Computed values

compound & system & theory & remark & nuclear quadrupole coupling constant C_Q of ⁶⁷Zn [MHz] \\
\hline
amorphous InGaZnO4 of low density (4.75 g/cm³) & Zn atom (bonded to 4 O; 2.61 Å from the defect) at interstitial H (charge +1; as a hydroxyl; nearest metals Zn at 2.5 Å, In at 2.6 Å, Ga at 2.6 Å, Zn at 2.6 Å and Zn at 2.8 Å) & HSE06 on r²SCAN geometries & such values missed their lab check; a learned potential made the glass; includes a lasting rearrangement of the glass & 23.9 \\